We ran DFT-PBEsol on half-Heusler YNiBi (under 8 GPa pressure) (remark: doubtful: the gap is so narrow that the bands may be inverted) and found that its electron effective mass is 0.67 mₑ.

We ran DFT-r2SCAN on CdHgZnSe3 (cadmium mercury zinc selenide) in P3m1 and found that its electron effective mass is 0.05 mₑ.

When ZnHfN2 in I-42d is calculated with WC, the electron effective mass is 0.61 mₑ.

We ran SOGGA on SnGe2S5Te in P1 (remark: doubtful: the gap is so narrow that the bands may be inverted) and found that its electron effective mass is 0.37 mₑ.